DFT results

[HSE06 on r2SCAN geometries] low-density non-crystalline InGaZnO4 (mass density 5.24 g/cm³), O atom (bonded to 1 In, 1 Ga and 2 Zn at 1.88 to 2.48 Å), quenched sample no. 6, free of defects (remark: such values missed their lab check; a learned potential made the glass; the sign means little, as η is near 1): C_Q (e²qQ/h) of ¹⁷O = 3.77 MHz